Simulation summary

Compound  Symmetry  Case  Method  Remark  Result
PdCu2Sn4  R-3m  -  r2SCAN meta-GGA  -  density of states N(E) averaged over approximately EF ± 0.2 eV 0.348 states/eV per atom
MnIr2  Cmmm  +3.6% uniaxial strain along [010], other dimensions held  LDA (VWN)  -  density of states N(E) averaged over approximately EF ± 0.2 eV 1.026 states/eV per atom; spin polarisation of the electronic states near the Fermi level 46.90 %; highest spin moment of any atom 2.727 Bohr magnetons
HfSi (hafnium monosilicide)  P63/mmc  -  DFT (PBEsol)  -  density of states N(E) averaged over approximately EF ± 0.2 eV 0.164 states/eV per atom; direction-averaged ωp 2.151 eV; intraband plasma energy for polarisation parallel to the basal plane 1.652 eV; ħω_p,c 2.903 eV; direction-averaged ρλ 57.91 10⁻¹⁶ Ω m²; basal-plane ρλ 86.08 10⁻¹⁶ Ω m²
LaNiGe  I41md  at the lattice parameters of LaIrGe  vdW-DF-cx  -  density of states N(E) averaged over approximately EF ± 0.2 eV 0.856 states/eV per atom
PtGa  P63/mmc  at the lattice parameters of PtSn  DFT (PBEsol)  -  density of states N(E) averaged over approximately EF ± 0.2 eV 0.336 states/eV per atom; average vF 7.838 10⁵ m/s; direction-averaged ωp 5.954 eV; intraband plasma energy for polarisation parallel to the basal plane 6.500 eV; ħω_p,c 4.674 eV; direction-averaged ρλ 13.13 10⁻¹⁶ Ω m²
TaO (tantalum(II) oxide)  R-3m  under an applied pressure of 8 GPa  vdW-DF3-opt1  -  density of states N(E) averaged over approximately EF ± 0.2 eV 0.411 states/eV per atom; average vF 8.060 10⁵ m/s
ScWF6  Fm-3m  -  r²SCAN+SOC  -  density of states N(E) averaged over approximately EF ± 0.2 eV 0.981 states/eV per atom
AuAg2Zn  P4/mmm  -  r2SCAN meta-GGA  -  density of states N(E) averaged over approximately EF ± 0.2 eV 0.272 states/eV per atom; average vF 11.55 10⁵ m/s; direction-averaged ωp 8.512 eV; intraband plasma energy for polarisation parallel to the basal plane 8.513 eV; ħω_p,c 8.511 eV; direction-averaged ρλ 8.971 10⁻¹⁶ Ω m²
SnGe  P4/nmm  -  r2SCAN meta-GGA  -  density of states N(E) averaged over approximately EF ± 0.2 eV 0.447 states/eV per atom; average vF 11.65 10⁵ m/s
Mo3Rh2Pt  P4/mmm  at the lattice parameters of V3Rh2Pt  r²SCAN+SOC  -  density of states N(E) averaged over approximately EF ± 0.2 eV 0.567 states/eV per atom
Hf3S2Se3Te  P3m1  -  DFT (PBEsol)  -  density of states N(E) averaged over approximately EF ± 0.2 eV 0.185 states/eV per atom
PbSTe  P63mc  -  HSE06 hybrid DFT  doubtful  density of states N(E) averaged over approximately EF ± 0.2 eV 0.798 states/eV per atom
TaFeRh2  P4/mmm  -  BEEF-vdW  -  density of states N(E) averaged over approximately EF ± 0.2 eV 0.748 states/eV per atom; average vF 3.622 10⁵ m/s; spin polarisation of the electronic states near the Fermi level -41.60 %; highest spin moment of any atom 2.525 Bohr magnetons
WC-type hafnium monosulfide  P-6m2  +2.4% (11-20) biaxial strain  BLYP  -  density of states N(E) averaged over approximately EF ± 0.2 eV 0.070 states/eV per atom; strain-induced change in total energy 15.47 meV per atom; average in-plane stress (tensile positive) 5.647 GPa
In7Sn2  P-31m  +0.8% biaxial strain in the (11-20) plane  DFT (PBEsol)  doubtful  density of states N(E) averaged over approximately EF ± 0.2 eV 0.449 states/eV per atom
MgNi2Sb  Fm-3m  -  optB88-vdW  -  density of states N(E) averaged over approximately EF ± 0.2 eV 0.446 states/eV per atom; average vF 5.923 10⁵ m/s
BaAuGa3  I4mm  -  r²SCAN+SOC  -  density of states N(E) averaged over approximately EF ± 0.2 eV 0.393 states/eV per atom
Ta2Zr2VN5  P-6m2  at the lattice parameters of Ta2Nb2VN5  r2SCAN meta-GGA  -  density of states N(E) averaged over approximately EF ± 0.2 eV 0.361 states/eV per atom
ordered Hf0.5Ti1.5Zn  P4mm  at the lattice parameters of HfTi3Cu2  DFT (PBEsol)  -  density of states N(E) averaged over approximately EF ± 0.2 eV 0.973 states/eV per atom; direction-averaged ωp 3.788 eV; intraband plasma energy for polarisation parallel to the basal plane 4.125 eV; ħω_p,c 3.004 eV; direction-averaged ρλ 10.83 10⁻¹⁶ Ω m²; basal-plane ρλ 9.152 10⁻¹⁶ Ω m²
BaSi2 (barium silicide)  P6/mmm  -0.5% [11-20] uniaxial strain  PBEsol+SOC  -  density of states N(E) averaged over approximately EF ± 0.2 eV 0.601 states/eV per atom; average vF 5.592 10⁵ m/s
ReRh2  Cmcm  -1% biaxial strain in the (010) plane  r²SCAN+SOC  -  density of states N(E) averaged over approximately EF ± 0.2 eV 0.602 states/eV per atom; strain-induced change in total energy 5.869 meV per atom; average in-plane stress (tensile positive) -6.973 GPa
AgCu  P4/nmm  at the lattice parameters of RhCu  HSE06 hybrid DFT  -  density of states N(E) averaged over approximately EF ± 0.2 eV 0.201 states/eV per atom
Zr2CrFe3  R-3m  -  DFT (PBEsol)  not the ground state  density of states N(E) averaged over approximately EF ± 0.2 eV 1.166 states/eV per atom; spin polarisation of the electronic states near the Fermi level -20.82 %; G_Hill 62.47 GPa; E_VRH 169.1 GPa; elastic stiffness constant C11 314.4 GPa; elastic stiffness constant C12 144.0 GPa
HfZr2Pt3In3  Amm2  -  BEEF-vdW  -  density of states N(E) averaged over approximately EF ± 0.2 eV 0.440 states/eV per atom